DFT results

(1 1 0)-oriented LiMnCoGe surface (space group F$\bar{4}$3m) by DFT-r2SCAN → electron work function 3.37 eV
(1 1 1)-oriented chalcopyrite copper thiogallate surface (space group I$\bar{4}$2d) by DFT-r2SCAN (remark: may be polar) → specific surface energy 0.74 J m-2